First-principles data

amorphous indium gallium oxide with an atomic In:Ga ratio of 1:2, O atom (neighbours Ga at 1.87 Å (which has 4 O), Ga at 1.89 Å (3 O), Ga at 1.92 Å (5 O); 3.05 Å from the defect) at an O vacancy with one H 2.5 Å away (charge 0; as H on metal; the missing O was bonded to 1 In and 3 Ga; the metals nearest to the vacant site are Ga at 1.8 Å, Ga at 2.0 Å, Ga at 2.3 Å, In at 2.6 Å and Ga at 3.2 Å) / HSE06 on r2SCAN geometries (remark: not checked against measurements; a learned potential made the glass; this form is never the stable one in HSE06) / ¹⁷O a_iso -42.1 MHz / ¹⁷O HFC tensor principal value of least magnitude -33.6 MHz / principal ¹⁷O hyperfine coupling constant of intermediate magnitude -34.0 MHz / largest-magnitude principal value of the ¹⁷O hyperfine tensor -58.7 MHz
amorphous InGaZnO4 quenched at 3 K/ps, O atom (neighbours Zn at 1.85 Å (which has 3 O), In at 2.10 Å (4 O), Ga at 2.14 Å (5 O), In at 2.19 Å (6 O); 2.54 Å from the defect) at an O vacancy with one H 2.8 Å away (charge 0; as H on metal; the missing O was bonded to 1 Ga and 3 Zn; the metals nearest to the vacant site are Zn at 1.9 Å, In at 2.2 Å, Zn at 2.6 Å, Zn at 2.7 Å and Zn at 3.1 Å) / HSE06 on r2SCAN geometries (remark: not checked against measurements; a learned potential made the glass; it may ionize in a larger cell; this form is never the stable one in HSE06) / ¹⁷O a_iso -52.1 MHz / ¹⁷O HFC tensor principal value of least magnitude -43.2 MHz / principal ¹⁷O hyperfine coupling constant of intermediate magnitude -43.5 MHz / largest-magnitude principal value of the ¹⁷O hyperfine tensor -69.6 MHz
amorphous indium gallium zinc oxide with an atomic ratio of In:Ga:Zn = 1:1:4, O atom (neighbours Ga at 1.82 Å (which has 3 O), Zn at 1.93 Å (5 O), Zn at 1.94 Å (4 O); 2.26 Å from the defect) at an O vacancy holding one H (charge 0; as H on metal; the missing O was bonded to 2 Ga and 2 Zn; nearest metals Ga at 1.8 Å, Zn at 1.8 Å, Zn at 2.5 Å, Ga at 2.6 Å and Zn at 3.3 Å) / DFT (r2SCAN) (remark: not checked against measurements; a learned potential made the glass; it may ionize in a larger cell; this form is never the stable one in HSE06) / ¹⁷O a_iso -33.0 MHz / ¹⁷O HFC tensor principal value of least magnitude -16.3 MHz / principal ¹⁷O hyperfine coupling constant of intermediate magnitude -16.5 MHz / largest-magnitude principal value of the ¹⁷O hyperfine tensor -66.2 MHz
amorphous gallium zinc oxide with an atomic Ga:Zn ratio of 1:2, O atom (neighbours Ga at 1.83 Å (which has 4 O), Zn at 1.93 Å (3 O), Zn at 2.05 Å (4 O); 3.37 Å from the defect) at an O vacancy with one H 2.9 Å away (charge 0; as H on metal; the missing O was bonded to 1 Ga and 3 Zn; the metals nearest to the vacant site are Zn at 1.7 Å, Zn at 1.9 Å, Ga at 3.4 Å, Zn at 3.4 Å and Ga at 3.6 Å) / LAK on r2SCAN geometries (remark: not checked against measurements; a learned potential made the glass; this form is never the stable one in HSE06) / ¹⁷O a_iso -33.2 MHz / ¹⁷O HFC tensor principal value of least magnitude -27.1 MHz / principal ¹⁷O hyperfine coupling constant of intermediate magnitude -27.2 MHz / largest-magnitude principal value of the ¹⁷O hyperfine tensor -45.5 MHz